We ran DFT-PBEsol on Mn2 O1 S1 in #11 (-2.4% biaxial strain parallel to (100)) and found that its d_max from O to its first coordination shell is 2.144 Å and its strain component in the direction normal to (100) is 2.166 %. When NaCsTe (sodium cesium telluride) in #129 is calculated with PET-OMAD-S (machine-learned potential) (remark: without LO-TO splitting), the highest Γ-point phonon frequency is 175 cm^-1. When an isolated sheet of Hf2ZrS6 (hafnium zirconium sulfide) (biaxially strained in plane by +0.75%) is calculated with HSEsol, the CBM depth below vacuum is 5.01 eV. We ran DFT-PBEsol on Bi2RuFeO6 (bismuth ruthenium iron oxide) in #146 (-2% biaxial strain parallel to (11-20)) and found that its net magnetic moment μ is 0.39 μB/atom. We ran PBE+D3(BJ) on Ca3 Cl2 Ga2 O5 in #139 (+2% axial strain in the [110] direction) and found that its average strain perpendicular to the loading direction is -0.571 %. We ran DFT-PBEsol on ordered Cd0.2Zn0.8Te in #160 and found that its enthalpy of formation is -0.38 eV/atom. We ran PBE0 on ordered Hf0.25Zr0.75O2 in #47 and found that its theoretical bandgap energy is 5.75 eV. We ran PET-OMat-S (machine-learned potential) on Li2Cu2MoS4 in I-42m and found that its V/N is 18.3 Å^3/atom. When Al1 C1 In1 O1 in #156 (+2.4% biaxial strain in (0001), no Poisson relaxation) is calculated with DFT-PBEsol, the energy difference ΔE with respect to the unstrained lattice is 13.88 meV atom⁻¹, the average in-plane stress (tensile positive) is 6.682 GPa and the average Fermi velocity is 2.595 10⁵ m/s. When Pd2Se3S in Pc (at 1 GPa) is calculated with DFT-PBE, the near-Fermi-level density of states (DOS, window half-width ≈ 0.4 eV) is 0.316 states/eV per atom. We ran DFT-PBE on Ge1 Hf1 O4 in #115 (remark: doubtful) and found that its average high-frequency dielectric constant is 5.879 and its directionally averaged long-wavelength refractive index is 2.425. We ran DFT-PBE on ordered ZrGe0.5Si0.5O4 in #82 and found that its V/N is 10.5 Å^3/atom.